Computed values

TASK on r²SCAN geometries run on fluorine-doped TiO2 in the anatase (I41/amd) structure (F on 3.12% of O sites, 1.8×10²¹ F atoms per cm³), periodically doped with neutral impurities, r2SCAN cell parameters from before doping, excluding SOC (remark: not checked against measurements) finished: free-electron density normalized to the dopant density (n/N_dop) = 1
DFT-r2SCAN run on MgZnO2:Nb (space group Pmc2₁) with Nb substituting 6.25% of Zn, [Nb_Zn] = 1.3×10²¹ cm⁻³, ordered alloy phase, periodic dopants in the neutral charge state, undoped r2SCAN lattice vectors, spin-orbit effects omitted (remark: not checked against measurements; one dopant per cell can't show mixed charge states) finished: free-electron density normalized to the dopant density (n/N_dop) = 1
LAK on r²SCAN geometries run on InN (P63mc) at a doping level of 2.0×10²¹ cm⁻³ (6.25% substitution of In by C), neutral dopant array, unrelaxed cell (undoped r2SCAN lattice), site symmetry m, SOC off (remark: not checked against measurements; the host is distorted throughout the cell; one dopant per cell can't show mixed charge states) finished: free-electron density normalized to the dopant density (n/N_dop) = 1
TASK on r²SCAN geometries run on cubic ZnS (F-43m) doped with Al on 3.12% of the Zn sites (8.0×10²⁰ cm⁻³), periodically doped with neutral impurities, r2SCAN cell parameters from before doping, excluding SOC (remark: not checked against measurements) finished: free-electron density normalized to the dopant density (n/N_dop) = 1
DFT-r2SCAN run on BAs (F-43m) with 6.25% of the As atoms replaced by S (2.3×10²¹ cm⁻³), periodically doped with neutral impurities, r2SCAN cell parameters from before doping, excluding SOC (remark: not checked against measurements) finished: free-electron density normalized to the dopant density (n/N_dop) = 1
HSE06 on r²SCAN geometries run on cubic BN (F-43m) containing 5.3×10²¹ cm⁻³ substitutional Ge on B sites (6.25% site fraction), periodically doped with neutral impurities, r2SCAN cell parameters from before doping, excluding SOC (remark: not checked against measurements) finished: free-electron density normalized to the dopant density (n/N_dop) = 1, calculated energy gap of the pure host crystal = 5.787 eV
TASK on r²SCAN geometries run on rutile GeO2 (P42/mnm) with F at 3.12% of the O positions and a dopant density of 2.2 × 10²¹ /cm³, periodically doped with neutral impurities, r2SCAN cell parameters from before doping, excluding SOC (remark: not checked against measurements) finished: free-electron density normalized to the dopant density (n/N_dop) = 1
LAK on r²SCAN geometries run on crystalline Si3Ge (P-4m2) with 1.9×10²⁰ cm⁻³ of Bi impurities at 0.521% Si-site occupancy, chemically ordered alloy, neutral supercell dopants, site coordinated by 2 Si + 2 Ge, host r2SCAN lattice constants, mm2 site symmetry, SOC neglected (remark: not checked against measurements; another form is close in energy, and other methods may prefer it) finished: free-electron density normalized to the dopant density (n/N_dop) = 1
TASK on r²SCAN geometries run on Te-doped InSb (F-43m, 9.0×10²⁰ cm⁻³, 6.25% of Sb sites substituted), periodically repeated neutral impurity, at the pure host's r2SCAN+rVV10 lattice constants, SOC not included (remark: not checked against measurements) finished: free-electron density normalized to the dopant density (n/N_dop) = 1
LAK on r²SCAN geometries run on wurtzite CdS, space group P6₃mc (No. 186), doped with I at 2.78% of the S sites (5.5×10^20 cm^-3), periodically repeated neutral impurity, at the pure host's r2SCAN+rVV10 lattice constants, SOC not included (remark: not checked against measurements) finished: free-electron density normalized to the dopant density (n/N_dop) = 1
LAK on r²SCAN geometries run on α-phase Ga2O3 (space group R-3c) with 2.08% of the O atoms replaced by H (1.3×10²¹ cm⁻³), periodically doped with neutral impurities, r2SCAN cell parameters from before doping, excluding SOC (remark: not checked against measurements) finished: free-electron density normalized to the dopant density (n/N_dop) = 1
DFT-r2SCAN run on Se-doped AlAs (F-43m, 6.8×10²⁰ cm⁻³, 3.12% of As sites substituted), periodically doped with neutral impurities, r2SCAN cell parameters from before doping, excluding SOC (remark: not checked against measurements) finished: free-electron density normalized to the dopant density (n/N_dop) = 1
TASK on r²SCAN geometries run on MgZnO2:Si (Pmc2₁, No. 26) with Si substituting for 3.12% of the Zn (6.6×10²⁰ cm⁻³), ordered alloy phase, periodic dopants in the neutral charge state, undoped r2SCAN lattice vectors, spin-orbit effects omitted (remark: not checked against measurements) finished: free-electron density normalized to the dopant density (n/N_dop) = 2